First-principles data

orthorhombic FeGaV2 [Ama2]; PBEsol; electronic DOS in a window of about ±0.2 eV centered on the Fermi energy: 0.631 states/eV per atom; G_Hill: 107.5 GPa; isotropic Young's modulus in the Voigt–Reuss–Hill (VRH) scheme: 275.8 GPa; Hill-averaged Poisson ratio: 0.283; longitudinal acoustic velocity (polycrystalline average): 6.763 km s⁻¹; polycrystalline shear wave velocity: 3.721 km s⁻¹
WIrCo2 [Cmcm]; r2SCAN; electronic DOS in a window of about ±0.2 eV centered on the Fermi energy: 0.434 states/eV per atom; degree of spin polarisation around E_F: 12.84 %; largest atomic spin magnetic moment: 1.064 μB
rhombohedral Rh2Sn4Zn [R-3m], (10-11) face, film thickness 11.1 Å; r2SCAN (remark: doubtful); electronic DOS in a window of about ±0.2 eV centered on the Fermi energy: 0.510 states/eV per atom
V2Ru [Cmcm], (001) surface, 10.5 Å film; PBEsol; electronic DOS in a window of about ±0.2 eV centered on the Fermi energy: 1.051 states/eV per atom